Calculated properties

* Cu6ZnGa in P-6m2, neutral Cu vacancy defect (site 2 of 2), 24-atom simulation cell, with respect to the elemental phases: mBEEF (remark: doubtful: it includes the strain energy of another functional's geometry) defect formation energy 0.78 eV
* Ba4Co4Si3Ge in I4mm: SevenNet-l3i5 (machine-learned potential) (remark: doubtful: it relaxed to a cell whose proportions differ from the given one's by over 8%) G_VRH 15.87 GPa, polycrystalline Young's modulus (Hill) 41.73 GPa, highest Gamma-point phonon wavenumber of the calculated cell 325.3 cm-1, Poisson's ratio (Hill) 0.315, v_L (polycrystal) 3.340 km/s, polycrystalline shear wave velocity 1.736 km/s
* Cs2SrZn2Se4(010) surface in C2/m, film 8.4 angstroms in thickness: DFT-HSE06 mean NN distance 2.706 Å, film thickness measured between the outermost atomic centers 6.859 Å, minimum atomic pair distance r_min 2.277 Å
* iron tetranitride (FeN4) in P-1, (110) facet, film 7.1 angstroms in thickness: DFT-PBEsol near-Fermi-level density of states (DOS, window half-width ≈ 0.2 eV) 0.371 states/eV per atom, largest single-site spin moment (m_max) 0.000 Bohr magnetons, spin polarisation near the Fermi level -42.59 %
* B5N4As in Imm2, Si-for-B substitution (next to 4 N), 1/25 substitution: GFN1-xTB (tight binding) near-Fermi-level density of states (DOS, window half-width ≈ 0.4 eV) 0.096 states/eV per atom
* Rb2GeCl4Br2 in I4/mmm, neutral Ge vacancy defect, cell size N_atoms = 36: PBEsol0 calculated widest band gap in the vicinity of the Fermi level 2.822 eV, calculated energy gap between occupied and unoccupied states 2.822 eV, total magnetic moment per cell 4 Bohr magnetons, largest single-site spin moment (m_max) 0.753 Bohr magnetons
* Zr2Ta2WC5 in C2/m: DFT-r2SCAN formation energy -0.70 eV/atom
* Ti4NiAl7 in Immm, neutral Ti vacancy defect (next to 10 Al and 2 Ti), 36-atom simulation cell, with respect to the elemental phases: PET-MAD-S 1.6 (machine-learned potential) defect formation energy 2.54 eV
* BaI4 in P-1: SevenNet-l3i5 (machine-learned potential) bulk modulus B_0 9 GPa
* ordered HgSe0.4Te0.6 in I-4m2: Stillinger-Weber (force field) softest optical mode frequency at q = 0 (negative if unstable) 30.69 cm-1
* triclinic copper tungstate(110) surface, film 3.4 angstroms in thickness: PET-OMat-S (machine-learned potential) (remark: not the ground state) specific surface energy 0.42 J m-2
* SrN6 in Fddd, Si-for-N substitution (3-fold site), 1/36 substitution: SCAN+rVV10 (remark: doubtful: it includes the strain energy of another functional's geometry) substitutional energy 2.90 eV
* MgZrRh in P4/nmm, In-for-Mg substitution, 1/18 substitution: PET-OMAD-S (machine-learned potential) substitutional energy -0.14 eV
* In2AlAs3(100) surface in C2, film 12.6 angstroms in thickness: BLYP IP 4.73 eV
* InB3P2As2 in Amm2, neutral P antisite on the As site, cell size N_atoms = 72: DFT-r2SCAN near-Fermi-level density of states (DOS, window half-width ≈ 0.4 eV) 0.036 states/eV per atom
* FeAlO4(110) surface in I41md, film 8.7 angstroms in thickness: BEEF-vdW (remark: not the ground state) EA 7.61 eV
* Gd3AlO6 in Cmc21: DFT-r2SCAN largest single-site spin moment (m_max) 6.751 Bohr magnetons
* Ba3Pd7In2 in C2/m, Tl-for-In substitution, 1/6 substitution: DFT-PBEsol substitutional energy 0.62 eV
* FeCoGa in I4mm: DFT-HSE06 near-Fermi-level density of states (DOS, window half-width ≈ 0.2 eV) 0.388 states/eV per atom, spin polarisation near the Fermi level -47.47 %, largest single-site spin moment (m_max) 3.059 Bohr magnetons
* Ca5Mg4Y(110) surface in P4/mmm, film 10.9 angstroms in thickness: PET-OMat-S (machine-learned potential) specific surface energy 0.49 J m-2
* Pd5Al2 in P-1, neutral Al vacancy defect, cell size N_atoms = 28: vdW-DF3-opt1 near-Fermi-level density of states (DOS, window half-width ≈ 0.4 eV) 0.439 states/eV per atom
* BaPbCl4 in P4/mmm, neutral Ba antisite on the Pb site, 24-atom simulation cell, with respect to the elemental phases: DFT-PBEsol defect formation energy -4.38 eV
* ordered Sn2.5Ge0.5N4 in R-3m: v2-sregTM harmonic average of the effective mass of holes over crystal directions 0.815 m_e
* LuAuAl in P31m, neutral Al self-interstitial, 27-atom simulation cell, with respect to the elemental phases: DFT-PBEsol defect formation energy 2.78 eV